the reaction HI* → H* + I* on Mo(321)
functional: rev-vdW-DF2
remark: this method missed its lab check; the saddle is mainly another motion than the bond's breaking
activation barrier from the adsorbed reactant: 0.11 eV
energy of the transition state relative to the gas-phase reactant: -0.85 eV

splitting of surface-bound SiHOCH₃ into surface-bound CH₃O and SiH on the Si-terminated (210) face of HfSi (b shortest, a longest)
functional: optB88-vdW//rev-vdW-DF2
remark: the same calculation in rev-vdW-DF2 missed its lab check
activation barrier from the adsorbed reactant: 0.40 eV

SiHF(a) → SiH(a) + F(a) on the (110) face of CsCl-prototype RuSi terminated by both Ru and Si
functional: optB88-vdW//rev-vdW-DF2
remark: the same calculation in rev-vdW-DF2 missed its lab check; the saddle has no imaginary mode on a rigid slab; the top lies below the separated reactants or products
activation barrier from the adsorbed reactant: 0.66 eV

the reaction C2* → 2 C* on Al/Sc-terminated Al3Sc(111) precovered with 13.8 Al per nm², 1.16 nm² cell
functional: rev-vdW-DF2
remark: this method missed its lab check on clean surfaces' barriers
activation barrier from the adsorbed reactant: 0.36 eV
reverse activation barrier from the separately adsorbed products: 1.32 eV
energy of the transition state less that on the clean surface, both relative to the gas: -0.53 eV

the reaction CH3CH* → CH2CH* + H* on Mo/N-terminated β-Mo2N(001)
functional: rev-vdW-DF2
remark: this method missed its lab check
activation barrier from the adsorbed reactant: 0.43 eV

reaction CH₄* → CH₃* + H* on Rh(111) precovered with 6.0 CH₃ per nm², A = 1.01 nm²
functional: optB88-vdW//rev-vdW-DF2
remark: the same calculation in rev-vdW-DF2 missed its lab check on clean surfaces' barriers; the search may have missed a lower arrangement of the layer
activation barrier from the adsorbed reactant: 0.69 eV
reverse activation barrier from the separately adsorbed products: 0.43 eV
energy of the transition state relative to the gas-phase reactant: 0.46 eV
energy of the transition state less that on the clean surface, both relative to the gas: -0.07 eV

SiCl₃OH* → SiCl₂OH* + Cl* on the Si-terminated tetragonal MoSi₂(112) surface
functional: r2SCAN+rVV10//rev-vdW-DF2
remark: the same calculation in rev-vdW-DF2 missed its lab check
activation barrier from the adsorbed reactant: 0.72 eV
energy of the transition state relative to the gas-phase reactant: 0.13 eV

reaction Cu(cyclo[CCH2CH2CHCHCH2CH2CH])(hfac)* → Cu(hfac)* + cyclo[CCH2CH2CHCHCH2CH2CH]* on Al-terminated θ-CuAl2(001), hfac: hexafluoroacetylacetonate
functional: RPBE//rev-vdW-DF2
remark: the surface itself rearranges; the saddle has no imaginary mode on a rigid slab
activation barrier from the adsorbed reactant: 1.11 eV

reaction TiCpNCl* → TiNCl* + (Cp)* on N/Ti-terminated TiN(100)
functional: RPBE//rev-vdW-DF2
remark: DFT didn't follow the whole path
activation barrier from the adsorbed reactant: 1.61 eV

the reaction NHNH* → NHN* + H* on Ru(10-15)
functional: optB88-vdW//rev-vdW-DF2
remark: the same calculation in rev-vdW-DF2 missed its lab check
activation barrier from the adsorbed reactant: 1.05 eV
energy of the transition state relative to the gas-phase reactant: -2.02 eV

splitting of surface-bound SiH₃Cl into surface-bound SiH₂Cl and one hydrogen adatom on the nickel/silicon-terminated (010) face of NiSi (b the shortest axis, c the longest)
functional: rev-vdW-DF2
remark: this method missed its lab check
activation barrier from the adsorbed reactant: 0.11 eV
energy of the transition state relative to the gas-phase reactant: -0.84 eV

H-transfer step from adsorbed CCHCHCHCHO to the Ni(111) surface, CCHCHCHCHO* → CCHCHCHCO* + H*
functional: RPBE//rev-vdW-DF2
activation barrier from the adsorbed reactant: 0.63 eV